Computed values

Task: estimate the Boltzmann equation in r²SCAN, with Al's mass set to 69 result for ZnAl2GeN4 [Pmn21] (temperature: 300, mass of: Al, mass: 69.0).
Answer: share of the lattice thermal conductivity that is tunnelling between modes at 300 K by the Boltzmann equation in r2SCAN, with one element's mass changed 0.20 %, share of the heat-carrying phonons' scattering that is by four-phonon collisions at 300 K by the Boltzmann equation in r2SCAN, with one element's mass changed 3.2 %, free path beyond which half of the heat is carried at 300 K by the Boltzmann equation in r2SCAN, with one element's mass changed 556.0 nm, lattice thermal conductivity along a at 300 K by the Boltzmann equation in r2SCAN, with one element's mass changed 91.34 W/(m K), lattice thermal conductivity along b at 300 K by the Boltzmann equation in r2SCAN, with one element's mass changed 91.79 W/(m K) and lattice thermal conductivity along c at 300 K by the Boltzmann equation in r2SCAN, with one element's mass changed 101.88 W/(m K)

Task: estimate the isotropic Eliashberg theory in r²SCAN result for Ho2Zn [I4/mmm].
Answer: superconducting temperature by isotropic Eliashberg theory in r2SCAN, with any correction for spin-orbit coupling 5.5 K